* SiC (F-43m), Fe on Si's site at the Si core of the 90° Shockley partial, Burgers vector 1/6⟨112⟩, line along ⟨110⟩, glide plane (111), core structure: glide set, with the double-period reconstruction, one defect per 12.3 Å of line: r2SCAN (remark: this method missed its lab check in Si) binding energy to the dislocation (positive if they attract, Fermi level at mid-gap, charge 0 at the core and -1 in the bulk) 1.86 eV, binding energy to the dislocation (positive if they attract, charge +2) 2.23 eV, binding energy to the dislocation (positive if they attract, charge +1) 1.96 eV, binding energy to the dislocation (positive if they attract, charge 0) 1.79 eV, binding energy to the dislocation (positive if they attract, charge -1) 1.13 eV
* Ag (Fm-3m), Mg on Ag's site at the 1/2⟨110⟩ edge dislocation, Burgers vector 1/2⟨110⟩, line along ⟨112⟩, glide plane (111), one defect per 9.9 Å of line: r2SCAN on PBEsol geometries (remark: this method missed its lab check) binding energy to the dislocation (positive if they attract) 0.05 eV
* gallium phosphide GaP (F-43m), Si_Ga at the P-core Lomer edge dislocation, Burgers vector 1/2⟨110⟩, line along ⟨110⟩, glide plane (001), core structure: 5/7 ring, one defect per 15.4 Å of line: r2SCAN (remark: this method missed its lab check in Si; includes the potential of a charged line, which depends on the cell; the crystal between the cell's cores is strongly sheared) binding energy to the dislocation (positive if they attract, Fermi level 0.34 eV above the valence band) 0.27 eV, binding energy to the dislocation (positive if they attract, Fermi level 1.14 eV above the valence band) 0.27 eV
* Ge (Fd-3m), Ge-site Au impurity at the 90-degree Shockley partial dislocation, Burgers vector 1/6⟨112⟩, line along ⟨110⟩, glide plane (111), core structure: glide set, with the double-period reconstruction, one defect per 16.1 Å of line: r2SCAN (remark: this method missed its lab check in Si) binding energy to the dislocation (positive if they attract, Fermi level 0.02 eV above the valence band) 1.14 eV, binding energy to the dislocation (positive if they attract, Fermi level 0.24 eV above the valence band) 1.29 eV
* Si (Fd-3m), As interstitial at the perfect 60° dislocation, Burgers vector 1/2⟨110⟩, line along ⟨110⟩, glide plane (111), core structure: glide set, with a 5/7 ring and its core atoms paired along the line, one defect per 15.4 Å of line: r2SCAN (remark: this method missed its lab check; the clean dislocation would itself be charged) binding energy to the dislocation (positive if they attract, charge 0) 2.90 eV
* C (Fd-3m), Al on C's site at the Lomer edge dislocation, Burgers vector 1/2⟨110⟩, line along ⟨110⟩, glide plane (001), core structure: 5/7 ring, one defect per 10.1 Å of line: r2SCAN (remark: this method missed its lab check in Si; the crystal between the cell's cores is strongly sheared) binding energy to the dislocation (positive if they attract, Fermi level 0.05 eV above the valence band) 6.00 eV, binding energy to the dislocation (positive if they attract, Fermi level 3.5 eV above the valence band) 6.00 eV
* Nb (Im-3m), F in an interstitial site at the mixed dislocation with b = (1/2)⟨111⟩ and a 71° angle between line and Burgers vector, Burgers vector 1/2⟨111⟩, line along ⟨111⟩, glide plane (110), one defect per 8.5 Å of line: PBEsol (remark: the same calculation in r2SCAN missed its lab check in other metals) binding energy to the dislocation (positive if they attract) 0.66 eV
* gallium arsenide GaAs (F-43m), Ga-core undissociated 60° dislocation with Ge on the As site,, Burgers vector 1/2⟨110⟩, line along ⟨110⟩, glide plane (111), core structure: glide set, with a 5/7 ring and a single period, one defect per 16.0 Å of line: dielectric-dependent r2SCAN hybrid on r2SCAN geometries (remark: the same calculation in r2SCAN missed its lab check in Si; includes the potential of a charged line, which depends on the cell) binding energy to the dislocation (positive if they attract, charge -1) 0.50 eV
* zinc selenide ZnSe (F-43m), Se-site As in the core of the 30° Se-core Shockley partial, Burgers vector 1/6⟨112⟩, line along ⟨110⟩, glide plane (111), lowest core structure found, one defect per 16.0 Å of line: HSE06 on r2SCAN geometries (remark: the same calculation in r2SCAN missed its lab check in Si; includes the potential of a charged line, which depends on the cell) binding energy to the dislocation (positive if they attract, Fermi level 1.03 eV above the valence band) 1.54 eV, binding energy to the dislocation (positive if they attract, Fermi level 2.31 eV above the valence band) -0.24 eV
* aluminum nitride AlN (P63mc), substitutional As on the N site at a pure-screw threading dislocation (b = c), Burgers vector [0001], line along [0001], lowest core structure found, one defect per 10.0 Å of line: r2SCAN (remark: this method missed its lab check in Si; the core shifts or is rebuilt, so it depends on the defects' spacing) binding energy to the dislocation (positive if they attract, charge 0) 5.24 eV, binding energy to the dislocation (positive if they attract, charge +2) 7.85 eV, binding energy to the dislocation (positive if they attract, charge +1) 5.97 eV
* aluminum arsenide AlAs (F-43m), zinc interstitial at the Al-core 90-degree Shockley partial, Burgers vector 1/6⟨112⟩, line along ⟨110⟩, glide plane (111), core structure: glide set, with the double-period reconstruction, one defect per 16.1 Å of line: r2SCAN (remark: this method missed its lab check in Si) binding energy to the dislocation (positive if they attract, charge 0) 1.13 eV
* indium phosphide InP (F-43m), P-site In in the core of the 30° P-core Shockley partial, Burgers vector 1/6⟨112⟩, line along ⟨110⟩, glide plane (111), core structure: glide set, with its core atoms paired along the line, one defect per 16.7 Å of line: dielectric-dependent r2SCAN hybrid on r2SCAN geometries (remark: the same calculation in r2SCAN missed its lab check in Si) binding energy to the dislocation (positive if they attract, Fermi level at mid-gap, charge 0 at the core and +1 in the bulk) 1.53 eV